Calculated properties

Q: What does r2SCAN meta-GGA give for Ba2ZrSnO6 (P4/mmm, No. 123) (remark: doubtful)?
A: The harmonic average of the effective mass of holes over crystal directions is 1.410 m_e.

Task: estimate the DFT (PBE) result for HfZr2TiO8 (I-4, No. 82) (+1% [001] uniaxial strain).
Answer: harmonic average of the effective mass of holes over crystal directions 1.589 m_e

Task: estimate the r2SCAN meta-GGA result for Ga6AlP3As4 (R3m, No. 160) (+1.5% [11-20] uniaxial strain).
Answer: harmonic average of the effective mass of holes over crystal directions 0.201 m_e

Q: What does DFT (PBEsol) give for CaZnSi2O6 clinopyroxene (strained +2.25% in shear between [100] and [010])?
A: The harmonic average of the effective mass of holes over crystal directions is 2.509 m_e, the strain energy is 0.908 meV atom⁻¹ and the shear stress σs is 1.159 GPa.